Computed values

DFT (PBEsol) predicts that a neutral O vacancy (V_O) (site 6 of 8) in Al2Mg3GeO8 in #8 (relative to the pure elements, supercell of 28 atoms) has a ΔEf of 6.5 eV. HSE06 hybrid DFT gives ordered Ba2HgAs0.5P1.5 in #8 a mass density of 5.983 g/cm³, an average nearest-neighbor distance ⟨dNN⟩ of 2.886 Å, a lattice parameter along the a axis of 17.18 Å, a lattice parameter b of 4.498 Å, a lattice parameter c of 8.033 Å and a conventional unit cell angle β of 90.22 degrees. r2SCAN meta-GGA predicts that an Ag substitutional on Cu (Ag_Cu) in AlCuAu2Te4 in #121 (site fraction 1/4) has a lattice parameter along the a axis of 6.059 Å, a lattice parameter c of 12.63 Å, a doped-site bond distance d_avg, averaged over the 4 nearest neighbours of 2.721 Å and a relative variation of the volume per atom of 1.417 %. TASK predicts that AlIrLu(10-10) surface in #189 (6.0 Å thick) has a computed band gap of 0.0 eV. OFR2 gives HgCu2SiSeTe3(0 1 0) surface in #8 (12.8 Å thick) (remark: doubtful: the cells may differ in a second way, such as a distortion that only some of them made, so their differences needn't come from the stated change) a computed band gap of 0.5 eV. TM predicts that MnCoTe2 in P-4m2 has a net magnetic moment μ of 1.2 μB/atom. DFT-LDA gives Bi4Te4SO in #10 (remark: doubtful: it includes the strain energy of another functional's geometry) an excess enthalpy over a mechanical mixture of R-3m Bi2Te2S and R-3m Bi2Te2O of 21.46 meV atom⁻¹. r2SCAN meta-GGA predicts that a neutral Sn vacancy (V_Sn) in ordered Sn0.25Ge0.375Si0.375 in #38 (32-site supercell) has a computed E_gap (HOMO-LUMO) of 0.000 eV. MGGAC predicts that TiRb2Cl4Br2(1 0 1) surface in #139 (11.7 Å thick) has an ionization potential (IP) of 7.1 eV. r2SCAN meta-GGA gives a neutral As vacancy in SnSi2As4 in P-42m (28-atom cell) a mean outward displacement of first-shell atoms from the defect site of -0.434 Å and a maximum atomic displacement in the host lattice of 1.345 Å. rVV10 predicts that a sheet of MnGeSe4 in #10 (2-layer stack) has a cleaving energy of 0.4 J/m². r2SCAN meta-GGA predicts that a neutral Y vacancy (V_Y) (6-fold site) in Y3Se2 in #166 (35-site supercell) has a mean outward displacement of first-shell atoms from the defect site of -0.029 Å and a maximum atomic displacement in the host lattice of 0.052 Å. DFT (PBEsol) predicts that Al3GaN3P in Pm has a ΔHf of -0.9 eV atom⁻¹. SevenNet-l3i5 (machine-learned potential) gives RhIrBaSi2 in #119 (remark: without LO-TO splitting) a highest optical phonon frequency at Γ of 347 cm-1. DFT-LDA predicts that AgYTeS in #35 has a V/N of 24 Å³/atom. r2SCAN+SOC predicts that an Au substitutional on Cu (Au_Cu) in CuIrBa2 in #160 (site fraction 1/7) has a DOS near EF (about ±0.4 eV) of 0.656 states/eV per atom. r2SCAN meta-GGA gives Al3GaSb2As2 in Cmm2 an effective mass of electrons of 0.14 m_e. MACE-MPA-0+D3(BJ) (machine-learned potential) predicts that a Re substitutional on Nb (Re_Nb) in strontium aluminum niobate in #225 (site fraction 1/4) has a substitutional energy of 4.6 eV. MS-PBEl predicts that an As substitutional on Si (As_Si) (site 2 of 5) in Ge6Si5C in #6 (site fraction 1/10) has a DOS near EF (about ±0.4 eV) of 0.130 states/eV per atom. HSE06 hybrid DFT gives Pt4Ru4Mo4WTa3 in #71 a computed band gap of 0.0 eV. r2SCAN meta-GGA predicts that a vanadium substitutional on W in Rh6WMg in #123 (site fraction 1/4) has a DOS near EF (about ±0.4 eV) of 0.823 states/eV per atom. SevenNet-0 (machine-learned potential) predicts that AuV8Ta3 in #156 has a bulk modulus B0 of 193 GPa. PBEsol+SOC gives the (100) surface of U2Ru2Sn in P4/mbm (7.5 Å film) a DOS near EF (about ±0.2 eV) of 2.276 states/eV per atom. r2SCAN meta-GGA predicts that CuMo5Nb6(0 0 1) surface in #71 (13.5 Å thick) has a computed band gap of 0.0 eV.